Within DFT-r2SCAN, Ba2LiAg3InGe3 (P-4m2, no. 115) is found to have a DOS near E_F (about ±0.4 eV) of 0.504 states/eV per atom and an energy relative to the composition-weighted average of Ba2LiAg3In4 and Ba2LiAg3Ge4 in their P-4m2 forms of -19.45 meV atom⁻¹.
Within mBEEF, Sr7Au3 (P63mc) is found to have a DOS near E_F (about ±0.4 eV) of 0.780 states/eV per atom.
Hf3RuCu2 (P4/mmm, no. 123) was studied in DFT-PBEsol, where its DOS near E_F (about ±0.4 eV) equals 0.829 states/eV per atom.
A neutral tungsten vacancy (next to 7 Nb and 1 W) in Nb13W3 (Amm2, no. 38) (32-atom host supercell) was studied in DFT-PBEsol, where its DOS near E_F (about ±0.4 eV) equals 1.132 states/eV per atom.
Within optB88-vdW, Y2IrNi3 (R-3m, no. 166) is found to have a DOS near E_F (about ±0.4 eV) of 0.811 states/eV per atom.
Within DFT-HSE06, SrCuGe (P-6m2, no. 187) (remark: doubtful) is found to have a DOS near E_F (about ±0.4 eV) of 0.434 states/eV per atom.
SrRu2P2 (I4/mmm, no. 139) was studied in r²SCAN-L, where its DOS near E_F (about ±0.4 eV) equals 0.344 states/eV per atom.
A neutral Mn-on-Rh antisite in Ca2MnRh3 (R-3m) (36-atom cell) was studied in HISS, where its DOS near E_F (about ±0.4 eV) equals 0.331 states/eV per atom, its spin polarization near E_F equals 1.28 %, its total spin moment m_s of the cell equals 4.525 μ_B and its largest local spin magnetic moment μ_spin equals 4.302 μ_B.
Within OFR2, Ti7Bi (I4/mmm, no. 139) is found to have a DOS near E_F (about ±0.4 eV) of 1.304 states/eV per atom.
Within DFT-r2SCAN, a neutral oxygen vacancy in LaIrCoO6 (P312, no. 149) (27-atom host supercell) (remark: doubtful: the average over energy may be far from the value at the Fermi level itself, and can even change the other way) is found to have a DOS near E_F (about ±0.4 eV) of 0.364 states/eV per atom.
Within HSE06+D3(BJ), Hf2TaS3Se3 (P3m1, no. 156) is found to have a DOS near E_F (about ±0.4 eV) of 0.214 states/eV per atom.
Ta3TiSi4 (Cmc21, no. 36) was studied in HSE12s+SOC, where its DOS near E_F (about ±0.4 eV) equals 0.402 states/eV per atom and its energy relative to the composition-weighted average of TiSi and TaSi in their Pnma forms equals -16.42 meV atom⁻¹.
Cd substituting for Cu (site 2 of 2) in Co7Ag5Cu2 (P3m1) (25% Cd) was studied in DFT-r2SCAN, where its DOS near E_F (about ±0.4 eV) equals 0.625 states/eV per atom, its spin polarization near E_F equals -57.19 %, its total spin moment m_s of the cell equals 26.58 μ_B and its largest local spin magnetic moment μ_spin equals 2.057 μ_B.
Within r²SCAN+rVV10, a neutral Ag-on-Rh antisite in Rh2AgSe4 (I41/amd) (28-atom cell) is found to have a DOS near E_F (about ±0.4 eV) of 0.536 states/eV per atom.
A ruthenium dopant on a vanadium site (7-fold site) in V5S4 (I4/m, no. 87) (20% Ru-doped) was studied in optPBE-vdW, where its DOS near E_F (about ±0.4 eV) equals 0.674 states/eV per atom.
Within AM05, Hf2NiGeSi (C2/m) is found to have a DOS near E_F (about ±0.4 eV) of 0.488 states/eV per atom.
Within DFT-r2SCAN, an iodine dopant on a selenium site (site 2 of 3) in MgSn4Se5 (C2/m, no. 12) (sublattice concentration 1/15) is found to have a DOS near E_F (about ±0.4 eV) of 0.147 states/eV per atom.
Within MS2, MnIr5Sn6 (P-62m, no. 189) (two solute atoms near each other) is found to have a DOS near E_F (about ±0.4 eV) of 0.491 states/eV per atom, a spin polarization near E_F of -11.97 %, a total spin moment m_s of the cell of 7.342 μ_B and a largest local spin magnetic moment μ_spin of 3.745 μ_B.
Within rev-vdW-DF2, an iron dopant on a manganese site in orthorhombic MnAl6 (sublattice concentration 1/4) is found to have a DOS near E_F (about ±0.4 eV) of 0.306 states/eV per atom.
Y3PtAl3Si2 (P-62m, no. 189) was studied in r²SCAN+SOC, where its DOS near E_F (about ±0.4 eV) equals 0.356 states/eV per atom.
Within AM05, Cu substituting for Mo in α-MoB2 (P6/mmm) (25% Cu) is found to have a DOS near E_F (about ±0.4 eV) of 0.435 states/eV per atom.
Within DFT-HSE06, a lead dopant on an indium site (8-fold site) in La3Zn8In3 (C2/m, no. 12) (sublattice concentration 1/6) is found to have a DOS near E_F (about ±0.4 eV) of 0.415 states/eV per atom.
An arsenic dopant on a phosphorus site (next to 6 Hf and 3 Os) in HfOsP (P31m, no. 157) (sublattice concentration 1/9) was studied in DFT-r2SCAN, where its DOS near E_F (about ±0.4 eV) equals 0.420 states/eV per atom.
A ruthenium dopant on a rhodium site in Sc3Rh2In3 (P-62m, no. 189) (sublattice concentration 1/6) was studied in DFT (LDA), where its DOS near E_F (about ±0.4 eV) equals 0.652 states/eV per atom.
Within DFT-PBEsol, a rhodium dopant on a tungsten site in WP2 (C2/m, no. 12) (sublattice concentration 1/12) is found to have a DOS near E_F (about ±0.4 eV) of 0.282 states/eV per atom.
Within DFT-PBEsol, a neutral molybdenum vacancy (next to 8 Mo) in TiNb2Mo3 (Cmm2, no. 35) (24-atom host supercell) is found to have a DOS near E_F (about ±0.4 eV) of 1.079 states/eV per atom.
Within optB88-vdW, a neutral ruthenium vacancy in Ru2IrSi3 (P4/mmm, no. 123) (24-atom host supercell) is found to have a DOS near E_F (about ±0.4 eV) of 0.400 states/eV per atom.
A neutral boron interstitial in Pt2Cu3Al4 (P2/m, no. 10) (36-atom host supercell) was studied in r²SCAN+SOC, where its DOS near E_F (about ±0.4 eV) equals 0.337 states/eV per atom.
SnPtS3Te (Cm, no. 8) was studied in HSEsol, where its DOS near E_F (about ±0.4 eV) equals 0.085 states/eV per atom.
Within r²SCAN+D3(BJ)-ATM+SOC, MgScSe2 (P-3m1, no. 164) is found to have a DOS near E_F (about ±0.4 eV) of 0.343 states/eV per atom.
Neutral antisite zirconium on the palladium sublattice (site 2 of 3) in Zr3Pd5 (P4/mmm, no. 123) (32-atom host supercell) was studied in DFT (LDA), where its DOS near E_F (about ±0.4 eV) equals 0.733 states/eV per atom.
Within DFT (LDA), La2Zn3AlGe4 (C222, no. 21) is found to have a DOS near E_F (about ±0.4 eV) of 0.413 states/eV per atom.